Calculated properties

compound, space group, method, remark, result
orthorhombic Cu5ZnAl2, Cmmm, PBEsol, without LO-TO splitting, maximum zone-center phonon frequency (no LO-TO splitting) 312 cm⁻¹
Lu2YAlO6, R-3, r2SCAN, -, cell volume per atom 12.3 A^3/atom
hexagonal ScHf2B6, P6/mmm, PBEsol, -, cell volume per atom 9.7 A^3/atom
tetragonal ordered Cs0.5K0.5NaSe, P4mm, PBEsol, -, bulk modulus B 21 GPa